Simulation summary

## wurtzite GaN (space group P63mc), Mg on Ga's site next to a vacancy of N, in its lowest form at each charge
HSE results
remark: not checked against measurements
change in defect formation energy at -1.5% volumetric strain under hydrostatic deformation, charge state 0: 4 meV
change in defect formation energy at +1.5% volumetric strain under hydrostatic deformation, charge state 0: -17 meV
change in defect formation energy at -2% biaxial strain in the (001) plane for charge state 0: -55 meV
change in defect formation energy at +2% biaxial strain in the (001) plane for charge state 0: -78 meV
strain-induced shift in formation energy for the lowest-energy defect orientation, uniaxial stress along [100], -1% strain, q = 0: -3 meV
strain-induced shift in formation energy for the lowest-energy defect orientation, uniaxial stress along [100], +1% strain, q = 0: -9 meV

## c-BN, nitrogen–boron divacancy, most stable configuration of each charge state
HSE results
remark: not checked against measurements
change in defect formation energy at -1.5% volumetric strain under hydrostatic deformation, charge state 0: 137 meV
change in defect formation energy at +1.5% volumetric strain under hydrostatic deformation, charge state 0: -151 meV
ΔE_f at -2% biaxial strain in the (001) plane, lowest-energy defect orientation, q = 0: 179 meV
ΔE_f at +2% biaxial strain in the (001) plane, lowest-energy defect orientation, q = 0: -404 meV
strain-induced shift in formation energy for the lowest-energy defect orientation, uniaxial stress along [110], -1% strain, q = 0: 4 meV
strain-induced shift in formation energy for the lowest-energy defect orientation, uniaxial stress along [110], +1% strain, q = 0: -149 meV

## wurtzite AlN (space group P63mc), C on N's site next to O on N's site, in its lowest form at each charge
HSE results
remark: not checked against measurements
change in defect formation energy at -1.5% volumetric strain under hydrostatic deformation, charge state 0: 61 meV
change in defect formation energy at +1.5% volumetric strain under hydrostatic deformation, charge state 0: -62 meV
change in defect formation energy at -2% biaxial strain in the (001) plane for charge state 0: 142 meV
change in defect formation energy at +2% biaxial strain in the (001) plane for charge state 0: -164 meV
strain-induced shift in formation energy for the lowest-energy defect orientation, uniaxial stress along [100], -1% strain, q = 0: 20 meV
strain-induced shift in formation energy for the lowest-energy defect orientation, uniaxial stress along [100], +1% strain, q = 0: -32 meV

## Al (space group Fm-3m, #225), substitutional vanadium
GGA-PBEsol results
remark: this method missed its lab check
hydrostatic strain-induced shift in formation energy at ΔV/V = -1.5%: -48 meV
hydrostatic strain-induced shift in formation energy at ΔV/V = +1.5%: 49 meV
E_f(ε) − E_f(0) for biaxial strain ε = -2% in the (111) plane: -79 meV
E_f(ε) − E_f(0) for biaxial strain ε = +2% in the (111) plane: 79 meV
change in defect formation energy at -1% strain under uniaxial stress along [100]: -9 meV
change in defect formation energy at +1% strain under uniaxial stress along [100]: 10 meV

## Si-I, complex formed by interstitial O and substitutional N, most stable configuration of each charge state
HSE results
ΔE_f (q = -1, E_F = E_VBM) at a hydrostatic volume change ΔV/V_0 = -1.5%: -98 meV
ΔE_f (q = -1, E_F = E_VBM) at a hydrostatic volume change ΔV/V_0 = +1.5%: 89 meV
formation enthalpy change of the defect in charge state -1 with uniaxial loading along [110] to -1% strain, preferred orientation, Fermi energy at the valence-band edge: -240 meV
formation enthalpy change of the defect in charge state -1 with uniaxial loading along [110] to +1% strain, preferred orientation, Fermi energy at the valence-band edge: -139 meV

## rutile GeO2 (space group P42/mnm), F on O's site, in its lowest form at each charge
HSE results
remark: not checked against measurements
ΔE_f (q = +1, E_F = E_VBM) at a hydrostatic volume change ΔV/V_0 = -1.5%: 42 meV
ΔE_f (q = +1, E_F = E_VBM) at a hydrostatic volume change ΔV/V_0 = +1.5%: -45 meV
formation energy at -2% (001) biaxial strain relative to the unstrained crystal, charge state +1, Fermi level at the valence band maximum: 49 meV
formation energy at +2% (001) biaxial strain relative to the unstrained crystal, charge state +1, Fermi level at the valence band maximum: -106 meV
change in defect formation energy at -1% strain under uniaxial stress along [100], charge state +1, Fermi level at the VBM: 3 meV
change in defect formation energy at +1% strain under uniaxial stress along [100], charge state +1, Fermi level at the VBM: -18 meV

## monoclinic ZrO2, Pb replacing Zr, most stable configuration of each charge state
HSE results
remark: not checked against measurements
change in defect formation energy at -1.5% volumetric strain under hydrostatic deformation, charge state 0: 70 meV
change in defect formation energy at +1.5% volumetric strain under hydrostatic deformation, charge state 0: -78 meV
change in defect formation energy at -2% biaxial strain in the (001) plane for charge state 0: 73 meV
change in defect formation energy at +2% biaxial strain in the (001) plane for charge state 0: -103 meV
ΔE^f (q = 0, σ ∥ [100], ε = -1%): 13 meV
ΔE^f (q = 0, σ ∥ [100], ε = +1%): -17 meV

## alpha-quartz SiO2 (space group P3_221, #154), complex formed by interstitial F and C replacing O, most stable configuration of each charge state
HSE results
remark: not checked against measurements
ΔE_f (q = -1, E_F = E_VBM) at a hydrostatic volume change ΔV/V_0 = -1.5%: 60 meV
ΔE_f (q = -1, E_F = E_VBM) at a hydrostatic volume change ΔV/V_0 = +1.5%: -59 meV
formation energy at -2% (001) biaxial strain relative to the unstrained crystal, charge state -1, Fermi level at the valence band maximum: 198 meV
formation energy at +2% (001) biaxial strain relative to the unstrained crystal, charge state -1, Fermi level at the valence band maximum: -176 meV
formation enthalpy change of the defect in charge state -1 with uniaxial loading along [100] to -1% strain, preferred orientation, Fermi energy at the valence-band edge: 24 meV
formation enthalpy change of the defect in charge state -1 with uniaxial loading along [100] to +1% strain, preferred orientation, Fermi energy at the valence-band edge: -76 meV

## diamond (C), Si–vacancy pair, most stable configuration of each charge state
HSE results
change in defect formation energy at -1.5% volumetric strain under hydrostatic deformation, charge state 0: 137 meV
change in defect formation energy at +1.5% volumetric strain under hydrostatic deformation, charge state 0: -144 meV
ΔE_f at -2% biaxial strain in the (001) plane, lowest-energy defect orientation, q = 0: 282 meV
ΔE_f at +2% biaxial strain in the (001) plane, lowest-energy defect orientation, q = 0: -384 meV
strain-induced shift in formation energy for the lowest-energy defect orientation, uniaxial stress along [110], -1% strain, q = 0: -66 meV
strain-induced shift in formation energy for the lowest-energy defect orientation, uniaxial stress along [110], +1% strain, q = 0: -227 meV

## monoclinic HfO2 (space group P21/c), interstitial Cu, in its lowest form at each charge
HSE results
remark: not checked against measurements
ΔE_f (q = +1, E_F = E_VBM) at a hydrostatic volume change ΔV/V_0 = -1.5%: 110 meV
ΔE_f (q = +1, E_F = E_VBM) at a hydrostatic volume change ΔV/V_0 = +1.5%: -126 meV
formation energy at -2% (001) biaxial strain relative to the unstrained crystal, charge state +1, Fermi level at the valence band maximum: 145 meV
formation energy at +2% (001) biaxial strain relative to the unstrained crystal, charge state +1, Fermi level at the valence band maximum: -216 meV
change in defect formation energy at -1% strain under uniaxial stress along [100], charge state +1, Fermi level at the VBM: 10 meV
change in defect formation energy at +1% strain under uniaxial stress along [100], charge state +1, Fermi level at the VBM: -12 meV

## HfZrO4 (space group Pc, #7), Fe replacing Hf, ordered phase of the alloy, minimum-energy defect configuration at each q
HSE results
remark: the supercell may bias an open shell's anisotropy; a doubtful electronic state; not checked against measurements
ΔE_f (q = -2, E_F = E_VBM) at a hydrostatic volume change ΔV/V_0 = -1.5%: 75 meV
ΔE_f (q = -2, E_F = E_VBM) at a hydrostatic volume change ΔV/V_0 = +1.5%: -73 meV
formation energy at -2% (001) biaxial strain relative to the unstrained crystal, charge state -2, Fermi level at the valence band maximum: 28 meV
formation energy at +2% (001) biaxial strain relative to the unstrained crystal, charge state -2, Fermi level at the valence band maximum: -98 meV
change in defect formation energy at -1% strain under uniaxial stress along [100], charge state -2, Fermi level at the VBM: -34 meV
change in defect formation energy at +1% strain under uniaxial stress along [100], charge state -2, Fermi level at the VBM: 25 meV

## zinc-blende SiGe, Co replacing Si, ordered phase of the alloy, minimum-energy defect configuration at each q
HSE results
remark: not checked against measurements
change in defect formation energy at -1.5% volumetric strain under hydrostatic deformation, charge state 0: -3 meV
change in defect formation energy at +1.5% volumetric strain under hydrostatic deformation, charge state 0: -1 meV
ΔE_f at -2% biaxial strain in the (001) plane, lowest-energy defect orientation, q = 0: -229 meV
ΔE_f at +2% biaxial strain in the (001) plane, lowest-energy defect orientation, q = 0: -106 meV
strain-induced shift in formation energy for the lowest-energy defect orientation, uniaxial stress along [110], -1% strain, q = 0: -47 meV

## hexagonal La2O3 (space group P-3m1), Si on La's site next to a vacancy of O, in its lowest form at each charge
HSE results
remark: not checked against measurements
ΔE_f (q = +3, E_F = E_VBM) at a hydrostatic volume change ΔV/V_0 = -1.5%: 9 meV
ΔE_f (q = +3, E_F = E_VBM) at a hydrostatic volume change ΔV/V_0 = +1.5%: -39 meV
formation energy at -2% (001) biaxial strain relative to the unstrained crystal, charge state +3, Fermi level at the valence band maximum: -446 meV
formation enthalpy change of the defect in charge state +3 with uniaxial loading along [100] to -1% strain, preferred orientation, Fermi energy at the valence-band edge: 19 meV
formation enthalpy change of the defect in charge state +3 with uniaxial loading along [100] to +1% strain, preferred orientation, Fermi energy at the valence-band edge: 4 meV

## theta-Al2O3 (space group C2/m), interstitial H, in its lowest form at each charge
HSE results
remark: not checked against measurements
ΔE_f (q = +1, E_F = E_VBM) at a hydrostatic volume change ΔV/V_0 = -1.5%: 48 meV
ΔE_f (q = +1, E_F = E_VBM) at a hydrostatic volume change ΔV/V_0 = +1.5%: -48 meV
formation energy at -2% (001) biaxial strain relative to the unstrained crystal, charge state +1, Fermi level at the valence band maximum: 152 meV
formation energy at +2% (001) biaxial strain relative to the unstrained crystal, charge state +1, Fermi level at the valence band maximum: -126 meV
change in defect formation energy at -1% strain under uniaxial stress along [100], charge state +1, Fermi level at the VBM: 34 meV
change in defect formation energy at +1% strain under uniaxial stress along [100], charge state +1, Fermi level at the VBM: -32 meV

## Cu (space group Fm-3m), vacancy of Cu
GGA-PBEsol results
remark: this method missed its lab check
hydrostatic strain-induced shift in formation energy at ΔV/V = -1.5%: -65 meV
hydrostatic strain-induced shift in formation energy at ΔV/V = +1.5%: 58 meV
E_f(ε) − E_f(0) for biaxial strain ε = -2% in the (111) plane: -130 meV
E_f(ε) − E_f(0) for biaxial strain ε = +2% in the (111) plane: 82 meV
change in defect formation energy at -1% strain under uniaxial stress along [100]: -8 meV
change in defect formation energy at +1% strain under uniaxial stress along [100]: 6 meV

## beta-Si3N4, Ge replacing N, most stable configuration of each charge state
HSE results
remark: not checked against measurements
ΔE_f (q = -1, E_F = E_VBM) at a hydrostatic volume change ΔV/V_0 = -1.5%: 292 meV
ΔE_f (q = -1, E_F = E_VBM) at a hydrostatic volume change ΔV/V_0 = +1.5%: -302 meV
formation energy at -2% (001) biaxial strain relative to the unstrained crystal, charge state -1, Fermi level at the valence band maximum: 475 meV
formation energy at +2% (001) biaxial strain relative to the unstrained crystal, charge state -1, Fermi level at the valence band maximum: -552 meV
formation enthalpy change of the defect in charge state -1 with uniaxial loading along [100] to -1% strain, preferred orientation, Fermi energy at the valence-band edge: -119 meV
formation enthalpy change of the defect in charge state -1 with uniaxial loading along [100] to +1% strain, preferred orientation, Fermi energy at the valence-band edge: -228 meV